| compound | space group | method | result |
|---|---|---|---|
| C10H10N4PtS4 | P-1 | r²SCAN+rVV10 | splitting of the top two valence bands 0.05 eV |
| RbNa2Au3As2 | R-3m | r²SCAN+rVV10 | average electron effective mass 0.22 m0 |
| YbPd2Sn | Fm-3m | r2SCAN meta-GGA | modulus of rigidity (G) 31.3 GPa; Young's modulus E 85.9 GPa; Poisson's ratio (μ) 0.37; ρ 11.1 g/cm³; bulk modulus 111 GPa; A^U 0.15 |
| CaLaNiRh | Amm2 | r2SCAN meta-GGA | imaginary part of the interband dielectric function at 0.5 eV 57; imaginary part of the interband dielectric function at 0.75 eV 53; imaginary part of the interband dielectric function at 1 eV 40; imaginary part of the interband dielectric function at 1.25 eV 28; imaginary part of the interband dielectric function at 1.5 eV 23; imaginary part of the interband dielectric function at 2 eV 19 |